compound; space group; system; method; remark; result
Zr4C3Si; P63/mmc; -; r2SCAN; doubtful; near-Fermi-level density of states (DOS, window half-width ≈ 0.4 eV) 0.203 states/eV per atom
rutile germanium dioxide; -; +6.75% shear strain between [100] and [001]; PBEsol; -; "average nearest-neighbour interatomic distance 1.853 Å; minimum first-shell distance around O 1.853 Å; longest O bond length in the first coordination shell 1.920 Å"
Pb₂SSe; #129; +0.75% biaxial strain in the (001) plane; PBEsol; doubtful: the gap is so narrow that the bands may be inverted; directionally averaged hole effective mass (harmonic mean) 0.105 m0
RuCo5; P2/m; +0.5% uniaxial strain along [010]; PBE; -; "length of lattice vector a 4.388 Å; lattice constant b 2.542 Å; lattice constant c 6.185 Å; crystal density 9.529 g cm⁻³; average nearest-neighbour interatomic distance 2.491 Å; minimum first-shell distance around Co 2.465 Å"
PbBrI; R3m; +1.2% biaxial strain in the (0001) plane; rev-vdW-DF2; -; cell volume per atom 39.4 Å³ per atom
MnCo₃; #123; -; MEAM (force field); -; "elastic stiffness c44 111.1 GPa; Hill-averaged Poisson ratio 0.387; polycrystalline longitudinal elastic wave velocity v_l 5.376 km s⁻¹; polycrystalline transverse sound velocity 2.306 km s⁻¹; Debye temperature Θ_D from the average sound velocity 346.9 K"
RuMo₃Si₈; #65; -; PET-OMat-S (machine-learned potential); -; cell volume per atom 15.3 Å³ per atom
NaLiFeF₄; #74; -; PBE+U; -; cell volume per atom 12.9 Å³ per atom
lead indium tantalate; #25; -; PBE; -; conduction-band effective mass 0.38 m0
SnGe₂SiO₈; #12; -; HSE06@PBE; -; calculated band gap E_g 3.72 eV
CrNi₂B₃; #38; -; PBE; -; near-Fermi-level density of states (DOS, window half-width ≈ 0.4 eV) 0.531 states/eV per atom
SbGa3Al2N6; Cm; -; PBE; -; directionally averaged hole effective mass (harmonic mean) 0.794 m0